Computed values

bismuth sulfide (space group P31c), (0001)-plane biaxial strain: -1.6% | PET-OMAD-S (machine-learned potential) | energy relative to the unstrained cell: 2.586 meV/atom | mean in-plane stress, positive in tension: -1.085 GPa
MgVBr6 (space group R-3), +3% biaxial strain in the (0001) plane | r2SCAN | magnetic moment: 0.12 μB/atom
Li₂HgSiS₂Se₂ (space group Fmm2) | r2SCAN+D3(BJ) (remark: doubtful) | hole mass (harmonic mean over directions): 1.014 m_e
ScTiCu4In2 (space group P4/mmm), P4/mmm order with 33% unlike pairs | r2SCAN | lattice constant a: 4.598 Å | lattice constant c: 6.114 Å | density: 7.407 g/cm³ | mean distance to the nearest neighbour: 2.724 Å
Au₆In₅ (space group C2/m), -4.5% uniaxial deformation along [100] | TM (remark: doubtful: it relaxed to a cell whose proportions differ from the given one's by over 8%) | volume: 20.1 Å³/atom
Ti₄Ru₅Al (space group P4/mmm) | vdW-DF-cx | density of states within about 0.2 eV of the Fermi level: 0.247 states/eV per atom
Ni₂In₃ (space group P3̄m1), -0.75% uniaxial deformation along [112̄0] | SevenNet-0 (machine-learned potential) | energy relative to the unstrained cell: 0.171 meV/atom | uniaxial stress, positive in tension: -0.386 GPa
Ba2YAgO4 (space group P4/mmm) | HSE06 | volume: 20.1 Å³/atom
Nb₄ZnAlC₂ (space group P6̄m2) | PET-OMat-S (machine-learned potential) | elastic constant C44: 93.70 GPa | Poisson's ratio (Hill average): 0.262 | longitudinal speed of sound in a polycrystal: 6.226 km/s | transverse speed of sound in a polycrystal: 3.535 km/s | elastic Debye temperature: 476.2 K
Ni₅Al₆ (space group Immm) | r2SCAN | density of states within about 0.4 eV of the Fermi level: 0.389 states/eV per atom
Pd₇Al (space group I4/mmm), (001)-plane biaxial strain: -0.8% | PBEsol | density of states within about 0.2 eV of the Fermi level: 1.107 states/eV per atom | mean in-plane stress, positive in tension: -1.492 GPa
Ba₆SSe₃Te₂ (space group C2/m) | PET-OMat-S+D3(BJ) (machine-learned potential) | shear modulus (Hill average): 20.28 GPa | Young's modulus (Hill average): 51.23 GPa | Poisson's ratio (Hill average): 0.263 | longitudinal speed of sound in a polycrystal: 3.571 km/s | transverse speed of sound in a polycrystal: 2.024 km/s | elastic Debye temperature: 199.9 K